DFT results

Compound	Symmetry	System	Functional	Remark	Result
Cu₇GaSi₂	I4/mmm, No. 139	(100) surface, 4.0 Å thin film	HSE06 hybrid DFT	-	D(E) averaged from about 0.2 eV below to about 0.2 eV above EF 0.248 states/eV per atom
Ti₂WNi	Fm3̄m, No. 225	Zr_Ti, 1 in every 16 substituted	r2SCAN+SOC	doubtful: it includes the strain energy of another functional's geometry	substitutional energy 0.59 eV